Computed values

PBEsol run on MgZnO₂ (C2/m, monoclinic) (remark: doubtful) finished: directional harmonic mean hole mass ⟨1/m_h*⟩⁻¹ = 0.937 m_0
PBEsol run on Rb₂Y₂S₃O (Pm, monoclinic) finished: directional harmonic mean hole mass ⟨1/m_h*⟩⁻¹ = 0.634 m_0
PBEsol run on Zn2SeTe (Pm) finished: directional harmonic mean hole mass ⟨1/m_h*⟩⁻¹ = 0.196 m_0
PBE+D3 run on Ag₃AuI₄ (P3m1, trigonal) finished: directional harmonic mean hole mass ⟨1/m_h*⟩⁻¹ = 0.691 m_0
LAK run on SrCaAsI (Pmm2, orthorhombic) finished: directional harmonic mean hole mass ⟨1/m_h*⟩⁻¹ = 0.926 m_0
mBJ run on Ga₅AlN₆ (R3, rhombohedral) finished: directional harmonic mean hole mass ⟨1/m_h*⟩⁻¹ = 0.619 m_0
LDA run on Li₅CuCl₆ (C2/m, monoclinic) (remark: doubtful) finished: directional harmonic mean hole mass ⟨1/m_h*⟩⁻¹ = 6.551 m_0
PBE run on ZrSi₅C₆ (P3m1, trigonal) (remark: doubtful) finished: directional harmonic mean hole mass ⟨1/m_h*⟩⁻¹ = 1.836 m_0
PBEsol run on Cs₂TaNbO₆ (P4/mmm, tetragonal) (remark: doubtful) finished: directional harmonic mean hole mass ⟨1/m_h*⟩⁻¹ = 0.572 m_0
GLLB-SC run on CdZnSSe (P3m1, trigonal), under biaxial strain of +1.5% in the (112̄0) plane finished: directional harmonic mean hole mass ⟨1/m_h*⟩⁻¹ = 0.406 m_0
PBEsol+U run on hafnium dioxide (HfO₂) (P4₂/mnm, tetragonal), lattice parameters set to TiO₂ values finished: directional harmonic mean hole mass ⟨1/m_h*⟩⁻¹ = 1.843 m_0
r²SCAN run on zinc silicon nitride (ZnSiN₂) (R3̄m, rhombohedral) finished: directional harmonic mean hole mass ⟨1/m_h*⟩⁻¹ = 0.669 m_0
WC run on Bi2RuTiO6 (R-3) (remark: doubtful: the gap is so narrow that the bands may be inverted) finished: directional harmonic mean hole mass ⟨1/m_h*⟩⁻¹ = 1.570 m_0
PBE+D3(BJ) run on Al₂SeS (P6̄m2, hexagonal) finished: directional harmonic mean hole mass ⟨1/m_h*⟩⁻¹ = 0.510 m_0, G_H = 19.75 GPa, E_Hill = 49.32 GPa, second-order elastic constant C11 = 102.3 GPa, second-order elastic constant C12 = 27.66 GPa
PBE+D3(BJ) run on W₃MoS₈ (Imm2, orthorhombic), under biaxial strain of -1.6% in the (010) plane finished: directional harmonic mean hole mass ⟨1/m_h*⟩⁻¹ = 0.725 m_0, E_strained − E_unstrained = 8.837 meV/atom, average in-plane stress (σ_xx + σ_yy)/2 (tensile > 0) = -5.065 GPa
PBEsol run on Li₄SrSe₂Cl₂ (P4/mmm, tetragonal) finished: directional harmonic mean hole mass ⟨1/m_h*⟩⁻¹ = 1.050 m_0
PBE run on In₂YAlN₄ (I4̄2m, tetragonal) (remark: doubtful) finished: directional harmonic mean hole mass ⟨1/m_h*⟩⁻¹ = 1.735 m_0
PBE run on Ga₆PAs₅ (Cm, monoclinic), -2.25% (001) biaxial strain, out-of-plane dimension fixed finished: directional harmonic mean hole mass ⟨1/m_h*⟩⁻¹ = 0.101 m_0, E_strained − E_unstrained = 13.21 meV/atom, average in-plane stress (σ_xx + σ_yy)/2 (tensile > 0) = -4.103 GPa
PBE run on LaBiAl2O6 (R32), -1.5% biaxial strain in the (0001) plane (remark: doubtful) finished: directional harmonic mean hole mass ⟨1/m_h*⟩⁻¹ = 2.012 m_0
PBE run on HfTi₃O₈ (Cmmm, orthorhombic), under biaxial strain of +1.5% in the (010) plane finished: directional harmonic mean hole mass ⟨1/m_h*⟩⁻¹ = 2.618 m_0, E_strained − E_unstrained = 8.327 meV/atom, average in-plane stress (σ_xx + σ_yy)/2 (tensile > 0) = 8.071 GPa
r2SCAN+SOC run on HgBe3S2Se2 (Pmm2), +1% biaxial strain in the (010) plane (remark: doubtful) finished: directional harmonic mean hole mass ⟨1/m_h*⟩⁻¹ = 0.685 m_0
rev-vdW-DF2 run on Ge₄SSe₃ (Pm, monoclinic), under biaxial strain of -2% in the (001) plane finished: directional harmonic mean hole mass ⟨1/m_h*⟩⁻¹ = 0.284 m_0, E_strained − E_unstrained = 6.381 meV/atom, average in-plane stress (σ_xx + σ_yy)/2 (tensile > 0) = -2.260 GPa
PBEsol run on Al₅Sb₄As (R3m, rhombohedral) finished: directional harmonic mean hole mass ⟨1/m_h*⟩⁻¹ = 0.182 m_0
LDA run on ScGaAl2O6 (R3) (remark: doubtful) finished: directional harmonic mean hole mass ⟨1/m_h*⟩⁻¹ = 4.445 m_0